We ran vdW-DF-cx on rhombohedral Si2Te (space group R-3m, No. 166) and found that its mean atomic volume is 24 Å³/atom.
When the (310) surface of antiperovskite Y3SnC is calculated with r2SCAN, the surface energy σ is 1.3 J m⁻².
We ran r2SCAN on hexagonal Mg-Pd compound Mg3Pd (space group P63/mmc, No. 194) and found that its shear modulus G is 21 GPa and its Young's modulus is 56 GPa.
When the (30-31) surface of LuCo3Be2 (space group P6/mmm) is calculated with r2SCAN, the vacuum work function is 4.0 eV.
We ran r2SCAN on tetragonal Co-Al compound CoAl5 (space group I4/mcm, No. 140) and found that its shear modulus G is 57 GPa and its Young's modulus is 145 GPa.
When the (041) surface of orthorhombic hafnium antimonide HfSb (space group Cmcm, No. 63) is calculated with r²SCAN+rVV10, the vacuum work function is 4.3 eV.
When AgCd2GaSe2S2 (space group Cm) is calculated with AMSET without the carriers' screening of phonons (r²SCAN's bands fitted to HSE06's, with spin-orbit coupling), the μ_h (AMSET, 600 K) is 10 cm²/(V s), the AMSET power factor S²σ at optimal hole doping at 600 K is 4.2 μW/(cm K²), the p-type Seebeck coefficient S (10¹⁹ cm⁻³, 600 K, AMSET) is 373 μV K⁻¹, the dimensionless figure of merit at 600 K, optimized over hole concentration, for an assumed phonon thermal conductivity is 0.22, the hole mobility μ_h at 600 K along the second-highest-mobility axis (AMSET) is 4 cm²/(V s) and the 1/τ_POP (holes, pure crystal, 600 K) is 219.5 per ps.
When orthorhombic hafnium zinc nitride Hf2ZnN (space group Cmcm, No. 63) is calculated with r2SCAN, the formation enthalpy is -1.1 eV/atom.